Simulation summary

Compound  Space group  Functional  Frohlich binding (hole) [meV]  Frohlich binding (electron) [meV]
ZrO2  Pca21  DFT (r2SCAN)  257  317
Ga₄AsP₃  #215  DFT (r2SCAN)  9  8
zinc-blende CdS  #216  DFT (r2SCAN)  45  20
Cd₃HgTe₄  #215  DFT (r2SCAN)  12  4